DFT results

| crystal | system | theory | remark | energy (enthalpy) relative to Ab Bc stacking [meV per unit cell] |
|---|---|---|---|---|
| a parallel bilayer of BN midway between Ab Bc and Ab Ca stacking | under a vertical pressure of 4 GPa, sites lettered from the bottom, anions in capitals | HSE06-D3(BJ) on r2SCAN+rVV10 geometries | not checked against measurements; sensitive to the layer spacing, which this method didn't relax | 8.76 |